Calculated properties

Calculations on the etch step CF4(g) → CF3 (on 3 Ni) + F (on 2 Ni) (CF4 breaking its C-F bond) on (100)-oriented nickel with a clean surface (0.96 nm² slab cell) with r2SCAN+rVV10 (remark: not checked against measurements) yield an adsorption energy before reaction (negative if bound) of -0.22 eV and a reaction energy (from the separated reactants to the product) of -1.33 eV.
Calculations on the etch step (*Si)3CH + HF(g) → (*Si)3CF + H2(g) (HF replacing H) on 4H-SiC(0001̄) with a single hydrogen atom chemisorbed on each first-layer C atom (A_cell = 0.98 nm²) with r2SCAN+rVV10 (remark: not checked against measurements; on the hexagonally stacked one of this polytype's two terraces) yield an adsorption energy before reaction (negative if bound) of -0.21 eV, a reaction energy (from the separated reactants to the separated products) of 1.38 eV, a reaction energy (from the separated reactants to the adsorbed products, before desorption) of 1.33 eV and a desorption energy of the gaseous product of 0.05 eV.
Calculations on the reaction O-H* + ZnMe2 → O-ZnMe* + CH4 (first ligand exchange) on (101)-oriented alpha-cristobalite SiO₂ with a silanol number of 4.9 OH/nm2 (all single silanols) (A_cell = 1.63 nm²) with HSE06-D3(BJ)//r2SCAN+rVV10 with a CCSD(T) cluster correction (remark: not checked against measurements) yield an adsorption energy before reaction (negative if bound) of -0.61 eV, a reaction energy (from the separated reactants to the separated products) of -1.40 eV, a reaction energy (from the separated reactants to the adsorbed products, before desorption) of -1.58 eV and a desorption energy of the gaseous product of 0.18 eV.
With HSE06-D3(BJ)//r2SCAN+rVV10 with a ωB97M-V cluster correction, we obtain for the etch step (*Ge)2(*GeH)GeBr + HBr(g) → (*Ge)2GeBr2 + *GeH2 (HBr breaking the Ge-Ge dimer bond) on Ge(100)-(2×1), with one H on each dimer atom (1.28 nm² cell) (remark: not checked against measurements) an adsorption energy before reaction (negative if bound) of -0.23 eV and a reaction energy (from the separated reactants to the product) of -0.09 eV.
Calculations on the reaction Cu(acac)2 → Cu(acac)* + acac* (dissociative adsorption) on bare W(110) facet (in-plane supercell area 1.13 nm²) with rev-vdW-DF2//r2SCAN+rVV10 (remark: not checked against measurements) yield an adsorption energy before reaction (negative if bound) of -5.44 eV and a reaction energy (from the separated reactants to the product, at the best site found) of -5.25 eV.
Calculations on the reaction O-H* + TiCl4 → O-TiCl3* + HCl (first ligand exchange) on hydroxylated rutile-SnO₂(110) carrying 4.7 terminal OH nm⁻² and 4.7 bridging OH nm⁻² (in-plane supercell area 1.29 nm²) with r2SCAN+rVV10 (remark: not checked against measurements; sensitive to the slab's thickness) yield an adsorption energy before reaction (negative if bound) of -1.03 eV, a reaction energy (from the separated reactants to the separated products) of -0.51 eV and a reaction energy (from the separated reactants to the adsorbed products, before desorption) of -0.52 eV.
With HSE06-D3(BJ)//r2SCAN+rVV10 with a ωB97M-V cluster correction, we obtain for the etch step (*Si)GeBr3 + HBr(g) → *SiH + GeBr4(g) (HBr breaking the last Ge-Si back bond) on Si(111):H (1 H per top Si) (A_cell = 1.15 nm²) (remark: not checked against measurements) an adsorption energy before reaction (negative if bound) of -0.27 eV, a reaction energy (from the separated reactants to the separated products) of 0.26 eV, a reaction energy (from the separated reactants to the adsorbed products, before desorption) of -0.24 eV and a desorption energy of the gaseous product of 0.50 eV.
Calculations on the etch step (*N)2(*NH)Si(SH) + HCl(g) → (*N)2(*NH)SiCl + H2S(g) (HCl replacing SH) on β-phase Si₃N₄ (0001) surface functionalized with NH₂ at 6.0 groups/nm² and NH at 6.0 groups/nm² (A_cell = 1.50 nm²) with RPBE//r2SCAN+rVV10 (remark: not checked against measurements; a proton is already shared or passed in the adsorbed state) yield an adsorption energy before reaction (negative if bound) of -0.40 eV.
With r2SCAN+rVV10, we obtain for the ligand transfer F* + SiCl4 → Cl* + SiFCl3, which hands Cl to a top Al atom (originally bonded to 3 O and 3 F; already with 2 Cl in place of as many F) on fluorinated α-Al₂O₃ (0001) surface with an F coverage of 15.3 nm⁻² (1.37 nm² slab cell) (remark: not checked against measurements) an adsorption energy before reaction (negative if bound) of -0.35 eV.
With rev-vdW-DF2//r2SCAN+rVV10, we obtain for the etch step *Zn + *OH + HI(g) → *Zn-I + H2O(g) (HI turning OH into H2O) on hydroxylated wurtzite ZnO(10-10), with 3.0 terminal OH, 3.0 bridging OH and 3.0 H2O per nm² (1.34 nm² cell) (remark: not checked against measurements) an adsorption energy before reaction (negative if bound) of -0.20 eV, a reaction energy (from the separated reactants to the separated products) of -1.01 eV, a reaction energy (from the separated reactants to the adsorbed products, before desorption) of -1.04 eV and a desorption energy of the gaseous product of 0.03 eV.
With rev-vdW-DF2//r2SCAN+rVV10, we obtain for the reaction N-H* + AlMe3 → N-AlMe2* + CH4 (first ligand exchange) on TiN(111), with a full layer of NH in the places of the next N (in-plane supercell area 0.93 nm²) (remark: not checked against measurements) an adsorption energy before reaction (negative if bound) of -0.80 eV, a reaction energy (from the separated reactants to the separated products) of -1.78 eV, a reaction energy (from the separated reactants to the adsorbed products, before desorption) of -1.94 eV and a desorption energy of the gaseous product of 0.16 eV.
Calculations on the reaction NH3(g) → NH2* + H* (dissociative adsorption) at two bonded surface atoms (bare C and bare C) on otherwise H-passivated C(110) diamond surface (in-plane supercell area 1.07 nm²) with r2SCAN+rVV10 (remark: not checked against measurements) yield an adsorption energy before reaction (negative if bound) of -0.25 eV and a reaction energy (from the separated reactants to the product) of -1.96 eV.
Calculations on the reaction O-H* + WF6 → O-WF5* + HF (first ligand exchange) on hydroxylated β-Ga₂O₃(010) with 5.8 terminal and 5.8 bridging OH/nm² (in-plane supercell area 1.37 nm²) with RPBE//r2SCAN+rVV10 (remark: not checked against measurements; a more strongly bound state lies off this path) yield an adsorption energy before reaction (negative if bound) of 0.25 eV.
With RPBE//r2SCAN+rVV10, we obtain for the etch step (*Ge)2SiCl2 + Cl(g) → (*Ge)SiCl3 + *Ge• (Cl• breaking the Si-Ge back bond, from the Si side; once the site has reacted with 1 Cl2) on Si₀.₅Ge₀.₅(100) (2×1) reconstruction with one Cl on each atom of the dimers (one Si at the site coordinated before the step to Cl at 2.03 and 2.09 Å and Ge at 2.37 and 2.43 Å, 1.22 nm² simulation cell) (remark: not checked against measurements; includes the strain of a crowded layer; one random arrangement of the alloy; without the halogen atom's spin-orbit coupling) an adsorption energy before reaction (negative if bound) of -0.32 eV.
With r2SCAN+rVV10, we obtain for the reaction O-Zr(C5H5)(NMe2)2* + H2O → O-Zr(C5H5)(NMe2)(OH)* + HNMe2 (co-reactant's ligand exchange; following O-H* + ZrCp(NMe2)3 → O-Zr(C5H5)(NMe2)2* + HNMe2; the grafted Zr is bonded to two O of the surface) on hydroxylated monoclinic HfO₂(1̄11) with 2.3 terminal and 2.3 bridging OH/nm² (in-plane supercell area 1.31 nm²) (remark: not checked against measurements) an adsorption energy before reaction (negative if bound) of -1.35 eV, a reaction energy (from the separated reactants to the separated products) of -1.05 eV and a reaction energy (from the separated reactants to the adsorbed products, before desorption) of -0.08 eV.
With HSE06-D3(BJ)//r2SCAN+rVV10, we obtain for the etch step (*N)(*O)2Si(NH2) + HF(g) → (*O)2SiF(NH2) + *NH (HF breaking the Si-N back bond) on amorphous Si2N2O with 1.7 NH2, 3.4 OH and 3.4 NH per nm² (at the Si that starts bonded to O at 1.63, O at 1.64, N at 1.71 and N at 1.72 Å, whose 1.72 Å bond breaks, 1.18 nm² cell) (remark: not checked against measurements; one patch of a glass that a learned potential made; one site of one small amorphous model; the surface is metastable, as it has a lower form) an adsorption energy before reaction (negative if bound) of -0.92 eV.
With RPBE//r2SCAN+rVV10, we obtain for the etch step *GaF + HCl(g) → *GaF-Cl + H (on 1 N), where Cl is shared with Ga (HCl splitting its H-Cl bond) on 3/4-ML F-covered GaN(0001) (ML = one F per top Ga) (site with one Ga atom initially bonded to one F (1.77 Å) and three N (1.95, 1.97, 1.97 Å), 1.05 nm² surface cell) (remark: not checked against measurements; the polar slab has an unscreened field) an adsorption energy before reaction (negative if bound) of -0.03 eV.
Calculations on the reaction Ga(CH3)3(g) → Ga(CH3)2* + CH3* (dissociative adsorption; Ga(CH3)2 goes to the N rest atom and CH3 to the In adatom) at an adatom and the nearest rest atom (bare In and bare N) on clean In-adatom InN(0001̄)-(2×2) surface (in-plane supercell area 1.30 nm²) with r2SCAN+rVV10 (remark: not checked against measurements) yield an adsorption energy before reaction (negative if bound) of -2.39 eV and a reaction energy (from the separated reactants to the product) of -3.27 eV.
With HSE06-D3(BJ)//r2SCAN+rVV10, we obtain for the reaction SnH4(g) → SnH3* + H* (dissociative adsorption; SnH3 goes to the Sn atom and H to the Ge atom) at the two atoms of one dimer (bare Ge and bare Sn) on clean germanium (001) surface with a 2×1 reconstruction (in-plane supercell area 2.56 nm²) (remark: not checked against measurements) an adsorption energy before reaction (negative if bound) of -0.68 eV and a reaction energy (from the separated reactants to the product, at the best site found) of -1.79 eV.
With HSE06-D3(BJ)//r2SCAN+rVV10, we obtain for the etch step CH3F(g) → CH3 (on 1 P) + F (on 1 In) (CH3F breaking its C-F bond) on clean InP(110) surface (1.47 nm² slab cell) (remark: not checked against measurements) an adsorption energy before reaction (negative if bound) of -0.44 eV and a reaction energy (from the separated reactants to the product) of -1.57 eV.
Calculations on the etch step CH3Cl(g) → CH3 (on 1 As) + Cl (on 1 In) (CH3Cl breaking its C-Cl bond) on bare InAs(110) (1.57 nm² cell) with RPBE//r2SCAN+rVV10 (remark: not checked against measurements) yield an adsorption energy before reaction (negative if bound) of 0.03 eV and a reaction energy (from the separated reactants to the product) of -0.76 eV.
With RPBE//r2SCAN+rVV10, we obtain for the reaction SiCl4 → SiCl3* + Cl* (dissociative adsorption) on clean anatase (101) face of TiO₂ (A_cell = 1.16 nm²) (remark: not checked against measurements) an adsorption energy before reaction (negative if bound) of 0.37 eV and a reaction energy (from the separated reactants to the product) of 0.11 eV.
With ωB97M-V//r2SCAN+rVV10, we obtain for the reaction GaCl(g) + NH2* → NH(GaHCl)* (insertion in a surface bond) at a surface Al atom on H/AlN(0001), with the reaction site excluded from the H coverage (H adatoms at 0.75 per surface atom, one of them on an adjacent Al, 1.00 nm² cell) (remark: not checked against measurements; the surface rearranged as it relaxed) an adsorption energy before reaction (negative if bound) of -2.17 eV.